crystal & symmetry & case & theory & remark & result \\
\hline
Cu1 I1 O6 Sr1 & P312, #149 & (11-20) surface plane, d$_{slab}$ = 10.3 Å & PBEsol+DMFT & - & largest lasting moment of a d shell in the paramagnet 0.957 μB; largest instantaneous moment of a d shell 0.987 μB \\
Co2 Mn1 Mo1 & P4/mmm, #123 & magnesium replacing manganese (Mg$_\text{Mn}$), sublattice concentration 1/8 & PBEsol+DMFT & - & largest lasting moment of a d shell in the paramagnet 0.949 μB; largest instantaneous moment of a d shell 2.198 μB \\
Ba2 Co1 N1 Zn1 & P4/mmm, #123 & - & PBEsol+DMFT & - & largest lasting moment of a d shell in the paramagnet 0.647 μB; largest instantaneous moment of a d shell 1.642 μB \\
Cs2 F4 V1 & I4/mmm, #139 & (100) surface plane, d$_{slab}$ = 4.2 Å & PBEsol+DMFT & not the ground state & largest lasting moment of a d shell in the paramagnet 2.962 μB; largest instantaneous moment of a d shell 2.995 μB \\
RuCoNi & C2/m & (100) surface, 10.5 Å film & PBEsol+DMFT & - & largest lasting moment of a d shell in the paramagnet 1.176 μB; largest instantaneous moment of a d shell 1.756 μB; mass enhancement of the quasiparticles 2.394 \\
IrMnO4 & I41md & - & PBEsol+DMFT & - & largest lasting moment of a d shell in the paramagnet 2.933 μB; largest instantaneous moment of a d shell 3.136 μB \\
Cl2 Cu1 F1 K1 & I4/mcm, #140 & (100) surface plane, d$_{slab}$ = 7.0 Å & PBEsol+DMFT & - & largest lasting moment of a d shell in the paramagnet 0.885 μB; largest instantaneous moment of a d shell 0.949 μB \\
Fe3 Ni1 & R-3m, #166 & neutral nickel vacancy (V$_\text{Ni}$), supercell of 32 atoms & PBEsol+DMFT & - & largest lasting moment of a d shell in the paramagnet 2.151 μB; largest instantaneous moment of a d shell 2.562 μB \\
Co3 Si1 & I4/mcm, #140 & (101) surface plane, d$_{slab}$ = 6.0 Å & PBEsol+DMFT & - & largest lasting moment of a d shell in the paramagnet 0.621 μB; largest instantaneous moment of a d shell 1.540 μB; mass enhancement of the quasiparticles 1.931 \\
La1 Pt3 Rh2 & Cmmm, #65 & - & PBEsol+DMFT & - & largest lasting moment of a d shell in the paramagnet 0.117 μB; largest instantaneous moment of a d shell 1.270 μB; mass enhancement of the quasiparticles 1.119 \\
Ca1 Nb1 O3 & R3c, #161 & silver replacing calcium (Ag$_\text{Ca}$), sublattice concentration 1/6 & PBEsol+DMFT & - & largest lasting moment of a d shell in the paramagnet 0.229 μB; largest instantaneous moment of a d shell 1.489 μB \\
ordered Ta$_{0.75}$Nb$_{0.25}$S$_{2}$ & R-3m, #166 & - & PBEsol+DMFT & - & largest lasting moment of a d shell in the paramagnet 0.202 μB; largest instantaneous moment of a d shell 1.689 μB; mass enhancement of the quasiparticles 1.045 \\